formula; symmetry; case; functional; remark; result
In2AuPd; P-3m1, No. 164; -; PBEsol; -; density of states within about 0.4 eV of the Fermi level 0.398 states/eV per atom
V5Ti; P2/m, No. 10; -; WC; -; density of states within about 0.4 eV of the Fermi level 1.651 states/eV per atom
CrV2Ti3N6; C2/m, No. 12; -; PBEsol; -; "density of states within about 0.4 eV of the Fermi level 0.559 states/eV per atom; spin polarisation near the Fermi level 4.08 %; shear modulus (Hill average) 187.6 GPa; Young's modulus (Hill average) 468.1 GPa; highest zone-centre vibration of the computed cell 629.0 cm⁻¹; largest spin moment on one atom 1.734 μB"
Ru2Ni4AlGe5; I4/mmm; -; r²SCAN; -; "density of states within about 0.4 eV of the Fermi level 0.369 states/eV per atom; highest zone-centre vibration of the computed cell 316.8 cm⁻¹"
1T-NbS2; -; -; r²SCAN+D3(BJ); -; density of states within about 0.4 eV of the Fermi level 0.515 states/eV per atom
CuMn3Ni4; Fmm2, No. 42; -; AM05; -; "density of states within about 0.4 eV of the Fermi level 1.128 states/eV per atom; spin polarisation near the Fermi level -12.39 %; largest spin moment on one atom 3.314 μB"
V3Ta2HfC6; P4/mmm, No. 123; -; HSE06; -; density of states within about 0.4 eV of the Fermi level 0.369 states/eV per atom
WTe3Se8; R-3m; at 1 GPa; r²SCAN+SOC; doubtful; density of states within about 0.4 eV of the Fermi level 0.353 states/eV per atom
beta-V2N; P-31m, No. 162; -; HSE06; -; "density of states within about 0.4 eV of the Fermi level 0.372 states/eV per atom; highest zone-centre vibration of the computed cell 698.1 cm⁻¹"
ordered Co2Al2Si0.5Ge0.5; C2/m, No. 12; -; N12; -; density of states within about 0.4 eV of the Fermi level 0.596 states/eV per atom
GaCu2Ca2; C2/m, No. 12; -; PBEsol; -; density of states within about 0.4 eV of the Fermi level 0.521 states/eV per atom
WZnSe4; C2/c, No. 15; -; LDA; -; density of states within about 0.4 eV of the Fermi level 0.306 states/eV per atom
NbSi2; P2_1/m, No. 11; -; vdW-DF; -; density of states within about 0.4 eV of the Fermi level 0.395 states/eV per atom
AgCuCa10; I4/mmm, No. 139; +1.2% biaxial strain in the (110) plane; r²SCAN; -; "density of states within about 0.4 eV of the Fermi level 0.980 states/eV per atom; energy relative to the unstrained cell 1.605 meV/atom; mean in-plane stress, positive in tension 0.555 GPa"
AuIrSr4; P4/mmm, No. 123; -; r²SCAN; -; density of states within about 0.4 eV of the Fermi level 0.339 states/eV per atom
WRu3O8; Immm, No. 71; -; SG4; -; density of states within about 0.4 eV of the Fermi level 0.500 states/eV per atom
Ni2CuAl3; Imma, No. 74; -; HISS; -; "density of states within about 0.4 eV of the Fermi level 0.281 states/eV per atom; highest zone-centre vibration of the computed cell 387.8 cm⁻¹; energy of mixing from AlCu and AlNi in the P6/mmm structure -11.58 meV/atom"
Zn2MgGe3As6; C2, No. 5; on the lattice of Zn2CdGe3As6; optPBE-vdW; -; density of states within about 0.4 eV of the Fermi level 0.165 states/eV per atom
Sc2AsS; C2/m, No. 12; -; PBEsol; -; density of states within about 0.4 eV of the Fermi level 0.394 states/eV per atom
In2Sc4Y2PN; I4/mmm, No. 139; -; MS-B86bl; -; density of states within about 0.4 eV of the Fermi level 0.523 states/eV per atom
ordered Ta0.25Nb0.75VAl; Pmm2, No. 25; -; LDA; -; density of states within about 0.4 eV of the Fermi level 0.898 states/eV per atom
LiCuY2C; P4/mmm, No. 123; -; PBEsol; -; "density of states within about 0.4 eV of the Fermi level 0.805 states/eV per atom; highest zone-centre vibration of the computed cell 689.1 cm⁻¹"
ordered Zr0.75Hf0.25Al2; P3m1, No. 156; -; r²SCAN; -; density of states within about 0.4 eV of the Fermi level 0.335 states/eV per atom
Co5Ge; Amm2, No. 38; -; HISS; doubtful: the cell isn't fully relaxed; "density of states within about 0.4 eV of the Fermi level 0.249 states/eV per atom; spin polarisation near the Fermi level -21.95 %; largest spin moment on one atom 2.014 μB"
VTiZrO; Immm, No. 71; -; LDA; -; density of states within about 0.4 eV of the Fermi level 0.829 states/eV per atom
ZrCu2Te3; C2/m, No. 12; at 6 GPa; r²SCAN+rVV10+SOC; -; density of states within about 0.4 eV of the Fermi level 0.128 states/eV per atom
Al6N2P2SbAs; P1, No. 1; -; MS-B86bl; -; density of states within about 0.4 eV of the Fermi level 0.059 states/eV per atom
Zn6AuPdIr4; I4/mmm, No. 139; +2% uniaxial strain along [001], other dimensions held; PBEsol; -; "density of states within about 0.4 eV of the Fermi level 0.507 states/eV per atom; energy relative to the unstrained cell 4.352 meV/atom; uniaxial stress, positive in tension 4.831 GPa"
GaAl2Ag3Au3Y3; Imm2, No. 44; -; PBEsol; -; "density of states within about 0.4 eV of the Fermi level 0.381 states/eV per atom; highest zone-centre vibration of the computed cell 220.9 cm⁻¹; energy of mixing from YAuAgAl and YAuAgGa in the F-43m structure -5.695 meV/atom"
ordered Mo0.5W1.5IrNi; Fmm2, No. 42; -; PBEsol; -; "density of states within about 0.4 eV of the Fermi level 0.700 states/eV per atom; shear modulus (Hill average) 145.2 GPa; Young's modulus (Hill average) 377.9 GPa; highest zone-centre vibration of the computed cell 241.9 cm⁻¹; energy of mixing from Mo2IrNi and W2IrNi in the Pmmm structure -2.212 meV/atom; Poisson's ratio (Hill average) 0.301"
W2MoB6; R-3m, No. 166; -; HSE06; -; density of states within about 0.4 eV of the Fermi level 0.354 states/eV per atom
Ni2PtSi; I4/mcm, No. 140; -; r²SCAN; -; density of states within about 0.4 eV of the Fermi level 0.514 states/eV per atom